First-principles data

When an In atom (bonded to 5 O; 2.44 Å from the defect) at an O vacancy holding one H (charge +1; as H on metal; the missing O was bonded to 2 In and 1 Ga; nearest metals Ga at 1.8 Å, In at 2.3 Å, In at 2.4 Å, Ga at 3.3 Å and In at 3.4 Å) in amorphous InGaZnO₄ with a low mass density of 5.24 g cm⁻³ is calculated with HSE06 on r2SCAN geometries (remark: such values missed their lab check, which had only other elements; a learned potential made the glass), the ¹¹⁵In quadrupolar coupling constant C_Q is 301 MHz.